{"compound": "tetragonal erbium manganese germanide (ErMn2Ge2)", "space_group": "I4/mmm", "system": "(100)-oriented surface, 3.9 Å film", "method": "r²SCAN", "remark": "doubtful", "E_surf [J m-2]": 1.26}
{"compound": "hexagonal ruthenium trioxide", "space_group": "P6322", "system": "S_O defect, 1 in 18", "method": "HSE03", "density of electronic states g(E) within roughly 0.4 eV on either side of the Fermi level [states/eV per atom]": 0.376}
{"compound": "monoclinic indium gallium aluminum phosphide (InGa3Al2P6)", "space_group": "C2", "system": "(100)-oriented surface, 11.7 Å film", "method": "r²SCAN", "E_surf [J m-2]": 0.96}
{"compound": "CuVO3", "space_group": "Cm", "system": "(010) surface, 9.4 Å film", "method": "HSE06", "remark": "doubtful: it includes the strain energy of another functional's geometry", "E_surf [J m-2]": 0.89}
{"compound": "trigonal nickel monoaluminide", "space_group": "P3m1", "system": "(11-20)-oriented surface, 5.4 Å film", "method": "PBEsol", "E_surf [J m-2]": 1.78}
{"compound": "tetragonal MgY3Ag4 intermetallic", "space_group": "P4/mmm", "system": "Sc_Y defect (site 3 of 3), 1 in 12", "method": "PBEsol", "energy of substitution [eV]": 0.22}
{"compound": "Ta4Nb2Si2C7P", "space_group": "Cm", "system": "middle pair", "method": "r²SCAN", "remark": "doubtful: the cells may differ in a second way, such as a distortion that only some of them made, so their differences needn't come from the stated change", "pair association energy (negative favors association) [eV]": -2.033}
{"compound": "cinnabar-type cadmium telluride", "method": "PBEsol", "calculated HOMO-LUMO gap [eV]": 0.094}
{"compound": "hexagonal Nb2Ni3Al intermetallic", "space_group": "P63/mmc", "method": "MACE-MPA-0 (machine-learned potential)", "atomic volume [A^3/atom]": 13.6}
{"compound": "PdP2S6", "space_group": "C2", "method": "PET-MAD-S 1.6+D3(BJ) (machine-learned potential)", "E_f [eV/atom]": -0.33}
{"compound": "orthorhombic Ga2In2PAs3", "space_group": "Fmm2", "system": "As_P[0] defect, 32-atom cell", "method": "r²SCAN", "mean outward relaxation of the nearest neighbours around the defect [Å]": 0.061, "displacement d_max of the most displaced host atom [Å]": 0.069}
{"compound": "Ba2PdCu3Sb4", "space_group": "P-4m2", "system": "neutral Sb vacancy (site 1 of 3), 30-atom cell", "method": "HSE06", "density of electronic states g(E) within roughly 0.4 eV on either side of the Fermi level [states/eV per atom]": 0.332}
{"compound": "cubic FeCoNi6 intermetallic", "space_group": "Fm-3m", "method": "r2SCAN+rVV10", "density of electronic states g(E) within roughly 0.4 eV on either side of the Fermi level [states/eV per atom]": 0.816, "spin polarisation near the Fermi level [%]": -67.67, "highest spin moment of any atom [μB]": 3.202}
{"compound": "orthorhombic BaPt2CuAu2 intermetallic", "space_group": "Cccm", "method": "PBEsol", "density of electronic states g(E) within roughly 0.4 eV on either side of the Fermi level [states/eV per atom]": 0.415, "Voigt–Reuss–Hill shear modulus [GPa]": 45.31, "VRH-averaged elastic modulus E [GPa]": 121.4, "highest Γ-point phonon frequency of the simulation cell [cm^-1]": 210.1, "alloy formation enthalpy from the P6/mmm parent compounds BaPt2Au3 and BaPt2Cu3 [meV/atom]": -11.45, "ν_VRH": 0.339}
{"compound": "dimolybdenum carbide", "system": "(11-20) thin film, about 10 Å thick, with Ti for the outermost Mo", "method": "r²SCAN", "remark": "doubtful", "work function Φ [eV]": 3.16}
{"compound": "monoclinic Ag3TeS3", "space_group": "P21/m", "method": "r²SCAN", "density of electronic states g(E) within roughly 0.4 eV on either side of the Fermi level [states/eV per atom]": 0.212}